Computed values

Task: estimate the r2SCAN+rVV10 result for the 121Sb Mössbauer effect in Zn₂SnSb₂ in #108.
Answer: δ_IS (Sb, rel. to InSb) -0.01 mm/s, quadrupole coupling eQV_zz at the Sb site -2.85 mm/s, Sb-site V_zz 6.49 ×10²¹ V/m² and Sb-site field-gradient asymmetry parameter 0.77